Calculated properties

rock-salt VO (space group Fm-3m), Sn substituting for V, 1 in 16 | r2SCAN | density of states within about 0.4 eV of the Fermi level 0.178 states/eV per atom | spin polarisation near the Fermi level -48.66 % | net spin moment of the cell 3.019 μB | largest spin moment on one atom 2.459 μB
Ti8C5 (space group No. 166), neutral titanium vacancy (V(Ti)) (4-fold site), supercell size: 26 atoms | PBE | density of states within about 0.4 eV of the Fermi level 0.609 states/eV per atom
Pb4Sb (space group P-1) | r2SCAN | density of states within about 0.4 eV of the Fermi level 0.536 states/eV per atom
B2 NiMn (space group No. 221) | LAK | density of states within about 0.4 eV of the Fermi level 0.413 states/eV per atom | spin polarisation near the Fermi level -30.93 % | largest spin moment on one atom 3.795 μB
Hf2CSn MAX phase (space group No. 194), neutral hafnium vacancy (V(Hf)), supercell size: 32 atoms | r²SCAN+rVV10 | density of states within about 0.4 eV of the Fermi level 0.287 states/eV per atom
MoNbS4 (space group No. 187), neutral molybdenum vacancy (V(Mo)), 24-atom supercell at -1.2% (0001) epitaxial strain | PBE | density of states within about 0.4 eV of the Fermi level 0.697 states/eV per atom
SnSeTe, sheet | PBE+D3(BJ) | density of states within about 0.4 eV of the Fermi level 0.308 states/eV per atom
Sr3LaSi8 (space group No. 155), germanium-on-silicon substitution (Ge(Si)) (site 1 of 2), substituted fraction x = 1/16 | r²SCAN+SOC | density of states within about 0.4 eV of the Fermi level 0.325 states/eV per atom